Simulation summary

r²SCAN gives AlMg2LiGe2 (space group P-4m2, #115) a density ρ of 3.21 g/cm3, a formation energy with respect to competing phases of 76 meV atom⁻¹, a cohesive energy of the solid of 3.00 eV per atom and a density of states at the Fermi level of 0.06 per eV per atom. GGA-PBE predicts that TaNi2Te2 (space group Pnma, #62) has a density ρ of 8.87 g/cm3, a formation energy with respect to competing phases of 93 meV atom⁻¹, a cohesive energy of the solid of 4.78 eV per atom and a density of states at the Fermi level of 0.69 per eV per atom. r2SCAN+U+rVV10 gives CrCo3I8 (space group C2/c, #15) a density ρ of 5.42 g/cm3 and a formation energy with respect to competing phases of 21 meV atom⁻¹. When NbS2 (hexagonal, P63/mmc) is measured, the density is 4.41 g/cm³. When NbS2 (phase not stated) is measured, the cohesive energy is 5.68 eV per atom. GGA-PBE gives NbS2 (space group P6_3/mmc, #194) (non-spin-polarized) a density ρ of 3.96 g/cm3, a cohesive energy of the solid of 5.43 eV per atom and a density of states at the Fermi level of 0.94 per eV per atom. r²SCAN predicts that GaPt5Ba5 (space group Amm2, #38) has a density ρ of 9.01 g/cm3, a cohesive energy of the solid of 4.59 eV per atom and a density of states at the Fermi level of 0.44 per eV per atom. r2SCAN+U gives Mn2VO4 (space group Imma) a density ρ of 4.77 g/cm3 and a formation energy with respect to competing phases of 9 meV atom⁻¹. r²SCAN gives InCo2Y (space group Pmma, #51) a density ρ of 7.35 g/cm3, a formation energy with respect to competing phases of 21 meV atom⁻¹, a cohesive energy of the solid of 4.29 eV per atom and a density of states at the Fermi level of 0.56 per eV per atom. r²SCAN predicts that NaBi(CO3)2 (space group P-42m) has a density ρ of 3.37 g/cm3, a formation energy with respect to competing phases of 67 meV atom⁻¹ and a cohesive energy of the solid of 5.07 eV per atom. r²SCAN gives Co2IrPd2 (space group P-6m2) a density ρ of 12.90 g/cm3, a formation energy with respect to competing phases of 43 meV atom⁻¹, a cohesive energy of the solid of 4.93 eV per atom and a density of states at the Fermi level of 0.90 per eV per atom. r²SCAN predicts that Zn3Si2S7 (space group C222_1, #20) has a density ρ of 3.17 g/cm3, a formation energy with respect to competing phases of 12 meV atom⁻¹ and a cohesive energy of the solid of 3.73 eV per atom. HSE predicts that YBC (space group Cmcm, #63) has a density ρ of 4.80 g/cm3 and a formation energy with respect to competing phases of 73 meV atom⁻¹. r²SCAN predicts that Ir2BaGe2 (space group I4/mmm, #139) has a density ρ of 10.35 g/cm3, a formation energy with respect to competing phases of -90 meV atom⁻¹, a cohesive energy of the solid of 5.49 eV per atom and a density of states at the Fermi level of 0.20 per eV per atom. GGA-PBE gives La3Ag3Bi4 (space group I-43d) a density ρ of 9.16 g/cm3, a formation energy with respect to competing phases of 12 meV atom⁻¹ and a cohesive energy of the solid of 3.69 eV per atom. r2SCAN+U gives MoCaF6 (space group P4_2/nnm, #134) a density ρ of 2.86 g/cm3 and a formation energy with respect to competing phases of -33 meV atom⁻¹. As measured, UO2Cl2 (Pnma) has a density of 5.28 g/cm³. r2SCAN+rVV10 predicts that UO2Cl2 (space group Pnma, #62) has a density ρ of 5.46 g/cm3, a formation energy with respect to competing phases of -82 meV atom⁻¹ and a cohesive energy of the solid of 5.51 eV per atom. r2SCAN+rVV10 predicts that ScSeI (space group P4/nmm, #129) has a density ρ of 4.73 g/cm3, a cohesive energy of the solid of 4.37 eV per atom and a density of states at the Fermi level of 0.207 per eV per atom.